Computed values

| compound | symmetry | system | expt. | theory | result |
|---|---|---|---|---|---|
| R8 Ge | - | - | Ge (diamond type, Fd-3m): density = 5.35 g/cm³ | PBE | lattice parameter along the a axis 10.01 Å; cell parameter along the c axis 5.971 Å; D_calc 5.582 g/cm3; average nearest-neighbor distance 2.511 Å; min. Ge–1NN distance 2.506 Å; first-shell Ge bond distance (max.) 2.561 Å |
| monoclinic PdCrO2 | No. 12 | +1.5% uniaxial strain along [010] | - | PBE | lattice parameter along the a axis 4.979 Å; lattice parameter b 3.021 Å; cell parameter along the c axis 6.298 Å; D_calc 6.898 g/cm3; average nearest-neighbor distance 1.990 Å; min. Cr–1NN distance 1.978 Å |
| orthorhombic NbCoCu | No. 74 | +1.2% uniaxial strain along [001] | - | r2SCAN | lattice parameter along the a axis 4.766 Å; lattice parameter b 4.761 Å; cell parameter along the c axis 7.079 Å; D_calc 8.907 g/cm3; average nearest-neighbor distance 2.522 Å; min. Nb–1NN distance 2.804 Å |
| trigonal Si2CGe | No. 156 | - | - | PBEsol | lattice parameter along the a axis 3.409 Å; cell parameter along the c axis 5.942 Å; D_calc 3.909 g/cm3; average nearest-neighbor distance 2.031 Å; min. Ge–1NN distance 2.276 Å; first-shell Ge bond distance (max.) 2.378 Å |